DFT results

Crystal, Symmetry, System, Method, Remark, Result
CoCuPt8, #65, -, WC, doubtful: it includes the strain energy of another functional's geometry, enthalpy of formation 0.0 eV atom⁻¹
Hf3TaAl2, #164, -, HSEsol, -, D(E) averaged from about 0.4 eV below to about 0.4 eV above EF 0.625 states/eV per atom
SrPdMg, #187, lattice parameters set to SrPdIn values, r2SCAN+SOC, -, D(E) averaged from about 0.2 eV below to about 0.2 eV above EF 0.424 states/eV per atom; ⟨vF⟩ 6.678 10⁵ m/s
ordered Mg0.4Cd0.6S0.2Te0.8, #160, -, PET-OMAD-S (machine-learned potential), -, cell volume per atom 32 Å3/atom